| formula | space group | theory | excess enthalpy over a mechanical mixture of P-1 MgBi2F12 and P-1 MgSb2F12 [meV atom⁻¹] |
|---|---|---|---|
| MgBiSbF12 | No. 1 | vdW-DF2 | 0.636 |